First-principles data

InI3-adsorbed α-cristobalite SiO2 (101) surface, 4.9 single silanol groups/nm², 0.61 intact molecules per nm² | HSE06-D3//r²SCAN+rVV10 (remark: the same calculation in r2SCAN+rVV10 missed its lab check; counts from the monomer, though the vapour can be largely dimers) | adsorbate binding energy E_b (more negative = stronger binding): -1.35 eV
amorphous InGaZnO4 (a-InGaZnO4), O atom (bonded to 1 In, 1 Ga and 2 Zn; 3.30 Å from the defect) at an O vacancy (charge +2; the missing O was bonded to 1 In and 2 Zn; nearest metals In at 2.2 Å, Zn at 2.4 Å, Zn at 2.5 Å, Ga at 2.7 Å and Ga at 2.8 Å) | HSE06 on r²SCAN geometries (remark: such values missed their lab check; a learned potential made the glass) | NQCC C_Q for ¹⁷O: -2.17 MHz
monoclinic HfO2 (space group P21/c), interstitial boron atom (B_i), charge +2, spin 1/2, about C1 symmetry, nucleus: O with 1 B at 1.48 Å and 3 Hf at 2.20 to 2.26 Å, 1.48 Å from the atom with the most spin | HSE06 (remark: this charge is never the stable one) | ¹⁷O A-tensor eigenvalue of smallest magnitude: -10.2 MHz | intermediate-magnitude principal value of the ¹⁷O hyperfine tensor: -10.5 MHz | oxygen-17 hyperfine interaction tensor eigenvalue farthest from zero: -28.6 MHz | core-polarisation term of the isotropic ¹⁷O HFCC: 3.91 MHz